First-principles data

formula  symmetry  theory  σ_abs/V for a small spherical nanoparticle in water at λ = 400–700 nm [μm²/μm³]  σ_abs/V for a small spherical nanoparticle in water at λ = 700–1350 nm [μm²/μm³]
ZnRh5Zr6  Immm, orthorhombic  r2SCAN meta-GGA  18  4.9
Cd5AuLi6  Immm, orthorhombic  r2SCAN meta-GGA  11  2.3
AuYRbTe3  Cmcm, orthorhombic  r2SCAN+rVV10  4.9  14
MnRuIrAl  F-43m  r2SCAN meta-GGA  10  4.1
ZnEuGe  P63/mmc, hexagonal  r2SCAN meta-GGA  16  4.1
Rh4CaGe2  P42/mnm, tetragonal  r2SCAN meta-GGA  13  4.2
Mn2LaSrO6  I-42m, tetragonal  r2SCAN+U  15  19
InZn3Ag4  Immm, orthorhombic  r2SCAN meta-GGA  10  2.9